r2SCAN+D4 predicts that LiBH₄ (Ama2, #40) has a density ρ of 0.74 g/cm^3 and a formation energy with respect to competing phases of 20 meV per atom. In experiments on LiBH4 (Pnma), the density is 0.67 g/cm³.

r2SCAN+rVV10 gives V(OH)2 (P-3m1) a density ρ of 3.51 g/cm^3, a formation energy with respect to competing phases of 140 meV per atom and a cohesive energy per atom of 4.61 eV atom⁻¹.